Within r²SCAN, Lu3NiRh2 in P4/mmm is found to have a nearest neighbours (Lu–Ni) of 2.85 Å and a nearest neighbours (Lu–Rh) of 2.88 Å. Within r²SCAN, Ca<sub>2</sub>Ni<sub>4</sub>Sn<sub>3</sub>Ge in P-4m2 is found to have a nearest neighbours (Ni–Ge) of 2.48 Å, a nearest neighbours (Ni–Sn) of 2.48 Å and a nearest neighbours (Ca–Sn) of 3.29 Å. Within r2SCAN+rVV10, Tl<sub>2</sub>InGaCl<sub>6</sub> in R-3 is found to have a nearest neighbours (In–Cl) of 2.52 Å, a nearest neighbours (Ga–Cl) of 2.88 Å and a nearest neighbours (Tl–Cl) of 3.21 Å. Within r²SCAN, CoScTe in F-43m is found to have a nearest neighbours (Co–Sc) of 2.61 Å and a nearest neighbours (Co–Te) of 2.61 Å. GdCuZn<sub>2</sub> in Cmcm was studied in r²SCAN, where its nearest neighbours (Cu–Zn) equals 2.54 Å and its nearest neighbours (Gd–Cu) equals 2.79 Å. Within r2SCAN+rVV10, InAlSb<sub>2</sub> in I-42d is found to have a nearest neighbours (Al–Sb) of 2.67 Å and a nearest neighbours (In–Sb) of 2.82 Å. Within r²SCAN, BaPd4BiP2 in P4/mmm is found to have a nearest neighbours (Pd–P) of 2.35 Å, a nearest neighbours (Pd–Bi) of 2.86 Å and a nearest neighbours (Ba–P) of 3.50 Å. Within r²SCAN, Th<sub>2</sub>(BO<sub>4</sub>)(PO<sub>4</sub>) in P2<sub>1</sub>/c is found to have a nearest neighbours (B–O) of 1.45 Å, a nearest neighbours (P–O) of 1.52 Å and a nearest neighbours (Th–O) of 2.23 Å. Zr<sub>4</sub>CoBi in P2<sub>1</sub>/m was studied in r²SCAN, where its nearest neighbours (Zr–Co) equals 2.45 Å and its nearest neighbours (Zr–Bi) equals 3.01 Å. Within r²SCAN, LaSc<sub>2</sub>Cu<sub>9</sub> in P6<sub>3</sub>/mmc is found to have a nearest neighbours (Cu–Cu) of 2.47 Å, a nearest neighbours (Sc–Cu) of 2.87 Å and a nearest neighbours (La–Cu) of 2.93 Å. Na<sub>8</sub>ZrP<sub>4</sub> in Fd-3m was studied in r²SCAN, where its nearest neighbours (Zr–P) equals 2.53 Å, its nearest neighbours (Na–P) equals 2.94 Å and its nearest neighbours (Na–Zr) equals 2.95 Å. Cs<sub>2</sub>AtBr<sub>7</sub> in I4/mmm was studied in r2SCAN+rVV10, where its nearest neighbours (Br–Br) equals 2.56 Å, its nearest neighbours (At–Br) equals 2.75 Å and its nearest neighbours (Cs–Br) equals 4.19 Å. CeTh<sub>2</sub>PuS<sub>4</sub> in P2/m was studied in r²SCAN, where its nearest neighbours (Pu–S) equals 2.83 Å, its nearest neighbours (Ce–S) equals 2.86 Å and its nearest neighbours (Th–S) equals 2.86 Å. Ni<sub>2</sub>Cu<sub>7</sub> in P-31m was studied in r²SCAN, where its nearest neighbours (Cu–Cu) equals 2.50 Å and its nearest neighbours (Ni–Cu) equals 2.50 Å. P3N3Br3F3 in Cmc21 was studied in r2SCAN+rVV10, where its nearest neighbours (P–F) equals 1.55 Å, its nearest neighbours (P–N) equals 1.58 Å and its nearest neighbours (P–Br) equals 2.16 Å. Within r²SCAN, TiWAl<sub>6</sub> in P4/mmm is found to have a nearest neighbours (Al–Al) of 2.69 Å, a nearest neighbours (Ti–Al) of 2.69 Å and a nearest neighbours (W–Al) of 2.69 Å.